Calculated properties

compound; space group; theory; remark; static dielectric constant
Ag₃C₃N₃TeS₂; #8; PBEsol; doubtful: it relaxed to a cell whose proportions differ from the given one's by over 8%; 5.9